Computed values

Within r2SCAN+rVV10, a bilayer of ZrSSe (S-Zr-Se from the bottom) on SnSe2 in AbC BaC stacking (sites lettered from the bottom, anions in capitals, strained to a common lattice) (remark: not checked against measurements) is found to have an energy relative to AbC AcB stacking of -11.33 meV per unit cell, an interlayer spacing between the facing atomic planes of 3.086 Å, an electrostatic potential step (vacuum above minus below) of -114.6 mV, an interlayer shear mode of rigid layers of 15.6 cm-1, an interlayer breathing mode of rigid layers of 30.7 cm-1 and an electron transfer from the lower layer to the upper of 0.40 ×10¹² cm⁻².